PBE+D3(BJ) gives W₄S₅Se₃ (Pm) (Pm chemical order, 55% hetero-pairs) a configurational energy relative to the ordered Pm structure containing 35% unlike pairs of -6.755 meV atom⁻¹.